First-principles data

| compound | space group | functional | result |
|---|---|---|---|
| LuCuO2 | No. 194 | HLE16 | calculated band gap 3.41 eV |
| Hf2NbRh6Zn3 | No. 71 | DFT (PBEsol) | lowest optical phonon at the zone centre (negative if imaginary) 76.73 cm⁻¹ |
| MgHg2S3 | No. 36 | BLYP | mean electron mass 0.10 m_e |
| RbKSe | Pnma | r2SCAN+D3(BJ)-ATM | mean electron mass 0.29 m_e |